Calculated properties

subsurface interstitial N under the Rh(100) surface (the most weakly bound atom of an adsorbed layer of 5.2 N atoms/nm² (3 per cell), with the others left on the surface, most stable site 2.15 to 4.3 Å deep) was studied in rev-vdW-DF2 (remark: this method missed its lab check on pure metals), where its energy relative to adsorbed N equals 2.08 eV. The band of the antisymmetric Si-N stretch of NH bonded to two Si (one mode per cell) at the reacting site after the step N-H* + MoF6 → N-MoF5* + HF on β-Si<sub>3</sub>N<sub>4</sub>(0001) covered with NH<sub>2</sub> (6.0 nm⁻²) and NH (6.0 nm⁻²) (computational cell 1.5 nm² in area) was studied in r2SCAN+rVV10 (remark: other bonds also changed, which the equation doesn't show; the product may have lower forms), where its average bond length for the stretching mode equals 1.709 Å and its Cartesian spring constant between the bonded atoms along the internuclear axis equals 20.6 eV/Å². LaCl<sub>3</sub>(CO)⁺ → CO⁺ + LaCl<sub>3</sub> (gas phase) was studied in ωB97M-V//ωB97X-D3(BJ) (remark: not checked against measurements), where its dissociation energy at 0 K equals 4.67 eV. Within r2SCAN molecular dynamics, the recoil ejection of Si from the surface of alpha-cristobalite SiO<sub>2</sub> (101) (fluorine coverage: 4.9 atoms/nm²) (Si atom 2.44 Å below the topmost atom, with 4 Si-O bonds to the surface, 32.23 eV recoil along the outward surface normal, 1.63 nm² cell, 0 K, single trajectory) is found to have a magnetisation integrated within the Si's atomic spheres at t = 34.25 fs of 0.22 Bohr magnetons, a magnetisation integrated within the Si's atomic spheres at t = 42.48 fs of 0.31 Bohr magnetons, a magnetisation integrated within the Si's atomic spheres at t = 50.21 fs of 0.35 Bohr magnetons, a magnetisation integrated within the Si's atomic spheres at t = 60.47 fs of 0.41 Bohr magnetons and a magnetisation integrated within the Si's atomic spheres at t = 71.51 fs of 0.44 Bohr magnetons. Within r2SCAN ΔSCF on r2SCAN+rVV10 geometries, a C atom (bonded to 4 C; C-C 1.52 to 1.54 Å) of intact adsorbed 2,2,6,6-tetramethyl-3,5-heptanedione (enol) on bare Ru(0001) slab (0.63 nm⁻² coverage) (remark: not checked against measurements) is found to have a core-level C 1s binding-energy shift (relative to C bonded to 4 C in gaseous Hthd, 1.51, 1.53, 1.54 and 1.54 Å from its heavy neighbours, after adding the adsorbate-free surface's work function) of -0.69 eV, an initial-state part of the C 1s shift (relative to C bonded to 4 C in gaseous Hthd, 1.51, 1.53, 1.54 and 1.54 Å from its heavy neighbours, after adding the adsorbate-free surface's work function) of 1.30 eV and a final-state (screening) part of the C 1s shift (relative to C bonded to 4 C in gaseous Hthd, 1.51, 1.53, 1.54 and 1.54 Å from its heavy neighbours, after adding the adsorbate-free surface's work function) of -1.99 eV. the aqueous deprotonation with ligand loss [Sn(C<sub>2</sub>H<sub>7</sub>O<sub>7</sub>P<sub>2</sub>)(H<sub>2</sub>O)<sub>4</sub>]⁺ → [Sn(C<sub>2</sub>H<sub>6</sub>O<sub>7</sub>P<sub>2</sub>)(H<sub>2</sub>O)<sub>3</sub>] + H<sub>2</sub>O + H⁺ (ligand, in any protonation state: 1-hydroxyethane-1,1-diphosphonate) was studied in r2SCAN-D4/SMD//B3LYP-D4 with no outer waters and a literature proton hydration energy (remark: the same calculation in ωB97M-V/SMD missed its lab check; the method's mean absolute error on like measurements is 4.0 log units), where its −log K<sub>a</sub> at 25 °C equals -4.2. Within LDA on r2SCAN+rVV10 geometries, a free-standing (100) film of 6 cation layers cut from cubic (Fm-3m) ZrO2 (with 1 H2O taken up on each face per 26 Å² cell) (remark: not checked against measurements; the film left that phase as it relaxed, and what it became depends on the search; sensitive to the arrangement of H) is found to have an absolute difference in E<sub>vac</sub> between the top and bottom surfaces of 0.00 eV. Within ωB97X-D3(BJ), the gas-phase oxidative addition Ru(COD)(CO)<sub>2</sub> + Si<sub>2</sub>H<sub>6</sub> → Ru(SiH<sub>3</sub>)<sub>2</sub>(COD)(CO)<sub>2</sub> (cod: 1,5-cyclooctadiene) is found to have a Hirshfeld atomic charge q(Ru) in the product of 0.22 e. An O atom (neighbours In at 2.07 Å (which has 3 O), Zn at 2.20 Å (4 O), In at 2.21 Å (6 O), In at 2.21 Å (6 O); 3.89 Å from the defect) at an O vacancy holding one H (charge 0; as H on metal; the missing O was bonded to 3 In; nearest metals In at 2.1 Å, In at 2.2 Å, In at 2.8 Å, In at 2.9 Å and In at 3.5 Å) in a-In-Zn-O (cation ratio In:Zn = 2:1) was studied in r2SCAN (remark: a learned potential made the glass; the structure isn't a minimum in HSE06; this form is never the stable one in HSE06), where its s-orbital spin population in the atom's PAW sphere equals 0.005 electrons and its p spin population ρ<sub>p</sub> inside the atom's PAW sphere equals 0.079 electrons. a zero-bias junction of FE Hf<sub>0.5</sub>Zr<sub>0.5</sub>O<sub>2</sub>(001) (Pca2_1) with O-terminated RuO<sub>2</sub>(100) on both sides (8 cation planes thick, ordered alloy, rutile RuO2 strained to fit the film, abrupt single-domain model, polarization counted from cubic fluorite, with 1/2 O added for each outermost cation at its top interface, at the top electrode) was studied in RPBE on r2SCAN+rVV10 geometries (remark: the same calculation in r2SCAN+rVV10 missed its lab check; sensitive to spin; includes any change in the interface's bonding), where its ferroelectric modulation of the electron barrier height (polarisation away from minus towards the electrode) equals 0.01 eV. The band of the bend of CH bonded to three Si (mixed with the antisymmetric Si-C stretch of CH bonded to three Si; 4 modes per cell) at the reacting site before the step H* + H* → H2(g) (at two neighbouring atoms of a step's edge (C-H and C-H); with very narrow terraces) on (0001)-oriented 4H-SiC with bilayer surface steps and an adlayer of H (computational cell 2.6 nm² in area) was studied in rev-vdW-DF2, where its intensity-weighted ⟨ν̃_harm⟩ equals 937 cm^-1. a complex of added F and an N dangling bond (two Si nearest neighbors) in the vicinity of the Si<sub>3</sub>N<sub>4</sub>/Si(001) interface (at a depth of 1.4 Å in amorphous Si<sub>3</sub>N<sub>4</sub> from interface 2) was studied in HISS (remark: one site in one model; the site was built around H, so may be tight; a lower structure may be missing; not checked against measurements), where its energy required to remove the F atom to a free neutral atom at fixed defect charge 0 equals 2.60 eV, its E<sub>b</sub> vs. free F atom (E<sub>F</sub> = E<sub>V</sub> of Si, positive if bound) equals 2.44 eV, its dissociation energy to release a free F atom with the Fermi level at midgap of Si (positive if bound) equals 1.74 eV and its binding energy relative to an isolated F atom with the Fermi level at the Si conduction band minimum (positive = bound) equals 1.04 eV. Diffusion of the Mg<sub>B</sub>-V<sub>B</sub> complex in cubic boron nitride (path: the lowest for long-range travel, charge -4) was studied in r2SCAN (remark: the pair may not be bound; a rival form or path lies close; not checked against measurements), where its diffusion barrier at -1.5% volume change under isotropic (hydrostatic) strain equals 3.213 eV, its diffusion barrier at +1.5% volume change under isotropic (hydrostatic) strain equals 3.163 eV, its minimum hopping barrier among orientations at ε<sub>biaxial</sub> = -2% in the (001) plane equals 2.864 eV, its minimum hopping barrier among orientations at ε<sub>biaxial</sub> = +2% in the (001) plane equals 2.903 eV, its migration energy at -1% strain under uniaxial stress along [110], most favorable orientation equals 3.099 eV and its migration energy at +1% strain under uniaxial stress along [110], most favorable orientation equals 3.062 eV. Within HSE06 ΔSCF on r2SCAN+rVV10 geometries, an O atom (in C4H10O2Sb; bonded to C and Sb; accepting an H bond from O; one of 2 alike) of the adsorbed product of the step O-H* + Sb(OEt)3 → O-Sb(OEt)2* + EtOH on hydroxylated α-Al<sub>2</sub>O<sub>3</sub>(0001) (15.3 bridging OH/nm²) (0.73 nm⁻² coverage) (remark: not checked against measurements; the product may have lower forms; less sure, as electrons probably drifted into a level that the hole pulls down) is found to have a core-level O 1s binding-energy shift (relative to O bonded to C and Sb in gaseous Sb(OEt)3) of -1.59 eV. Within r2SCAN, an interstitial nickel atom in YAG (yttrium aluminium garnet) (space group #230) is found to have a Q<sub>Bader</sub>(Ni), q = +4 of 1.44 e, a Q<sub>Bader</sub>(Ni), q = +2 of 1.15 e, a Q<sub>Bader</sub>(Ni), q = +1 of 0.61 e and a Q<sub>Bader</sub>(Ni), q = 0 of -0.01 e. A Ga atom (bonded to 4 O; 2.58 Å from the defect) at interstitial H (charge +1; as a hydroxyl; nearest metals Ga at 2.3 Å, Ga at 2.4 Å, Ga at 2.6 Å, Zn at 2.6 Å and Ga at 3.1 Å) in a-Ga-Zn-O (cation ratio Ga:Zn = 5:1) was studied in HSE06 on r2SCAN geometries (remark: such values missed their lab check; a learned potential made the glass), where its ⁷¹Ga NMR quadrupolar coupling parameter C_Q equals 14.6 MHz. CH2CHCHCH2 adsorbed on Al-terminated Ni2Al3(10-11) was studied in rev-vdW-DF2 (remark: this method missed its lab check), where its adsorption energy (negative values indicate binding) equals -2.57 eV and its formation energy referenced to gas-phase CH<sub>4</sub> and H<sub>2</sub> equals 2.20 eV. Within ωB97X-D3(BJ), the transition state of the gas-phase silylation Ni(CH2CHCH2)Cp + SiHCl3 → Ni(SiCl3)Cp + CH3CHCH2 (triplet channel) is found to have a bond-breaking Ni···C distance of 2.12 Å, a MBO(Ni–C) for the breaking bond of 1.30, a bond-breaking H···Si distance of 1.84 Å, a MBO(H–Si) for the breaking bond of 0.35, a distance between the Ni and Si atoms of the bond being made of 2.29 Å and a Mayer bond order between the bond-forming Ni and Si atoms of 0.63. The recoil ejection of F from the surface of H-passivated Si(110) (one H per top-layer Si) after substitution of F for H at 7.2 nm⁻² (momentum imparted along the outward normal to F lying 0.03 Å below the uppermost atom and held to the surface by 1 F-Si bond, 1.25 nm² surface cell at 0 K) was studied in HSE06 on r2SCAN geometries (remark: the same calculation in r2SCAN missed its lab check on differences between elements' cohesive energies), where its unrelaxed removal energy of neutral F (all atoms fixed) equals 5.54 eV. Within r2SCAN, a defect pair of aluminum at the gallium position and an interstitial beryllium atom in wurtzite gallium mononitride (space group #186) (charge +2, atom: N with 1 Be at 1.67 Å, 1 Al at 1.95 Å and 3 Ga at 2.05 to 2.12 Å, 1.7 Å from the defect) is found to have a QTAIM atomic charge of N in the ground state of -2.01 e and a change in N Bader charge relative to the perfect crystal of -0.40 e. A Zn atom (bonded to 4 O; 3.77 Å from the defect) at interstitial H (charge -1; as H on metal; nearest metals Zn at 1.7 Å, Zn at 1.8 Å, Zn at 1.9 Å, Ga at 3.5 Å and In at 3.5 Å) in amorphous indium gallium zinc oxide with an atomic ratio of In:Ga:Zn = 2:1:3 was studied in r2SCAN (remark: not checked against measurements; a learned potential made the glass; usually not the lowest form at this charge; includes a lasting rearrangement of the glass; without the cell's charged background, about 0.2 eV higher per unit of positive charge; with the core hole its sign may differ), where its Zn 1s binding energy shift without final-state effects, relative to the Zn average in the defect-free film equals 0.37 eV and its Zn 1s binding energy shift in the initial-state approximation, relative to the same atom without the defect equals 0.06 eV. An interstitial nitrogen atom in titanium diboride (space group #191) (N at its most stable position, relative to N<sub>2</sub> gas) was studied in RPBE on rescaled r2SCAN geometries (remark: not checked against measurements), where its E<sub>sol</sub> (no ZPE) equals 4.89 eV and its ΔE<sub>sol</sub> (with r2SCAN ZPE correction) equals 4.94 eV. Within DD-PBE0 on HSE06 geometries, Fe on Al's site in wurtzite AlN (space group P63mc) (charge +1, spin 2, about C3v symmetry, nucleus: Al with 4 N at 1.88 to 1.94 Å, 3.06 Å from the atom with the most spin, mean of 3 alike) (remark: the isotropic part lacks core polarization) is found to have an a<sub>iso</sub>(²⁷Al) of 2.67 MHz and a b(²⁷Al) = (A<sub>∥</sub> − A<sub>iso</sub>)/2 of 0.68 MHz. Within PBEsol on r2SCAN+rVV10 geometries, a free-standing (001) slab of polar orthorhombic (Pca21) ZrO<sub>2</sub> with 6 cation layers (polar axis along c, 1×2 supercell (53 Å²) with 2 OH⁻ adsorbed on the positive surface and 2 H⁺ on the negative surface, 1 Ca substituting for Zr and 1 oxygen vacancy, dopants in the outermost cation layer of the negative polar surface) (remark: not checked against measurements; includes a lasting rearrangement of the host; sensitive to the arrangement of H) is found to have a ΔE<sub>vac</sub>(doped) − ΔE<sub>vac</sub>(undoped) with ΔE<sub>vac</sub> taken as positive minus negative polar face of -0.86 eV.